DFT results

A Zn atom (neighbours O at 1.82, 1.91, 1.99 and 2.25 Å; nearest metal Zn at 2.88 Å; 2.77 Å from the defect) at interstitial H (charge +1; as a hydroxyl; nearest metals Zn at 2.6 Å, In at 2.7 Å, Zn at 2.8 Å, In at 2.9 Å and In at 3.2 Å) in In-Zn-O in the amorphous phase (In:Zn at. ratio 5:1) was studied in HSE06 ΔSCF on r²SCAN geometries (remark: not checked against measurements; a learned potential made the glass; without the cell's charged background, about 0.2 eV higher per unit of positive charge), where its core-level Zn 2p binding-energy shift (relative to its element's mean in the defect-free film) equals 0.59 eV.